Calculated properties

Crystal	System	Theory	Remark	Result
unsupported 8-cation-layer (101) slab cleaved from ferroelectric o-ZrO2 (Pca21)	polar c axis, 1 O replaced by 2 Cl apiece on each surface per 37 Å² cell, faces labeled by the as-cut polarization	r2SCAN+rVV10	not checked against measurements; the film left that phase as it relaxed, and what it became depends on the search	cation-plane spacing d(1–2), numbered inwards from the face at the positive end of the polarisation 1.538 Å; cation-plane spacing d(2–3), numbered inwards from the face at the positive end of the polarisation 2.081 Å; cation-plane spacing d(3–4), numbered inwards from the face at the positive end of the polarisation 1.604 Å; cation-plane spacing d(4–5), numbered inwards from the face at the positive end of the polarisation 2.053 Å; cation-plane spacing d(5–6), numbered inwards from the face at the positive end of the polarisation 1.604 Å; cation-plane spacing d(6–7), numbered inwards from the face at the positive end of the polarisation 2.081 Å
a free-standing (100) film of 3 cation layers cut from polar orthorhombic (Pmn21) HfO2	indexed on a 3.4 × 5.1 × 3.8 Å cell, bare	r2SCAN+rVV10	not checked against measurements; it may have no barrier to the lower form; only metastable	interlayer spacing between cation layers 1 and 2 (numbered from the surface, averaged over both faces) 1.585 Å
vacuum-separated Hf0.5Zr0.5O2 (100) slab containing 6 cation planes and constructed from the nonpolar orthorhombic structure (space group Pbcn)	indexing cell: 4.9 × 5.7 × 5.2 Å, cation order: alternating Hf/Zr planes, biaxial strain: -1.5%, adsorbates: none	r2SCAN+rVV10	not checked against measurements; it may have no barrier to the lower form; only metastable	cation interlayer distance d_1,2, counted from the higher-vacuum-level face 2.501 Å; cation interlayer distance d_2,3, counted from the higher-vacuum-level face 2.525 Å; cation interlayer distance d_3,4, counted from the higher-vacuum-level face 2.471 Å; cation interlayer distance d_4,5, counted from the higher-vacuum-level face 2.590 Å; cation interlayer distance d_5,6, counted from the higher-vacuum-level face 2.215 Å